## [WO2F2(OH)2]2− in water, octahedral structure, 2S + 1 = 1
B3LYP-D4/C-PCM with 12 explicit outer waters results
remark: a structure keeps a stray imaginary mode
mean bond length from W to F: 2.147 Å
mean bond length from W to oxo: 1.750 Å
mean bond length from W to hydroxide: 1.963 Å
number of hydrogen bonds donated to the outer waters: 2
number of hydrogen bonds accepted from the outer waters: 9